Calculated properties

* gaseous Cr(CO)5(SMe2)⁺, doublet, cation of: pentacarbonyl(dimethyl sulfide)chromium: ωB97X-D3(BJ) Hirshfeld atomic charge of Cr 0.25 e, Hirshfeld q$_{min}$(CO ligand) 0.02 e, most positive Hirshfeld charge on a single CO ligand 0.13 e, Hirshfeld charge on the dimethyl sulfide ligand 0.37 e, net Hirshfeld spin population at the Cr site 0.88, min. Hirshfeld spin on one CO ligand -0.03